First-principles data

crystal, space group, system, theory, m_h* (harmonic average over directions) [m₀]
Mg2Zn2SSe3, R3m, in the Cd2Zn2SSe3 lattice, DFT (PBEsol), 0.379